Simulation summary

Ba2SrCoO4(O2) in P-1 was studied in r²SCAN+U, where its density equals 5.10 g/cm³ and its energy above competing phases equals 58 meV/atom.

Within r2SCAN meta-GGA, YTh3C2As2 in R-3m is found to have a density of 8.85 g/cm³, a cohesive energy of 6.42 eV/atom and a states at Fermi level of 0.201 per eV per atom.